Simulation summary

[HSE06 on r2SCAN geometries] amorphous-phase In2O3, In atom (bonded to 6 O; 3.83 Å from the defect) at interstitial H (charge -1; as a hydroxyl; nearest metals In at 2.7 Å, In at 2.8 Å, In at 2.9 Å, In at 3.2 Å and In at 3.7 Å) (remark: such values missed their lab check, which had only other elements; a learned potential made the glass; metals trap two of the electrons, and in HSE06 such forms are almost never as stable as charge +1; the sign means little, as η is near 1): ¹¹⁵In NQCC (C_Q) = 249 MHz
[HSE06 ΔSCF on r2SCAN+rVV10 geometries] α-cristobalite SiO2(101) with 4.9 single silanols per nm², surface O atom (bonded to Si, and to Co of the adsorbate; 0.3 Å below the adsorbate-free surface's top heavy atom) beside the adsorbed product of the step O-Co(C5H5)* + H2S → O-Co(SH)* + CpH (earlier: CoCp2 binds at O-H and loses Cp as CpH), coverage 0.61 per nm² (remark: its lab check passed, but had no case like this; the product may have lower forms): EB(O 1s) (adsorbate-free surface E_vac = 0, calibrated to one experimental line) = 536.08 eV, O 1s binding energy shift relative to the substrate peak = -1.87 eV
[ωB97M-V/C-PCM//B3LYP-D4] aqueous-phase oxidation of SiF3-Ge(GeH3)3 (a cluster representing SiGe) at the Si-Ge bond by the HO2⁻ ion, 3 further explicit waters, etchant at 1 mol/L, multistep oxidation (remark: this method missed its lab check; another path, with a much lower barrier, may be taken instead; ωB97M-V's barriers for Ge and SiGe are far above those from measured etch rates): largest free energy barrier at 25 °C measured from the reactants or any preceding minimum = 34.2 kJ/mol, log10(k_Eyring/s⁻¹) per bond at 25 °C with 1 mol/L etchant = 6.8
[TASK] V_O defect in the interface region of a-ZrO2 on a-Al2O3, 1.9 Å into the amorphous Al2O3 from interface 1 (remark: one site in one model; one charge is only metastable; includes a wider rearrangement of the stack; a lower structure may be missing; the same calculation in HSE06 missed its lab check): (+2/+1) charge transition level above the a-ZrO2 VBM = 4.74 eV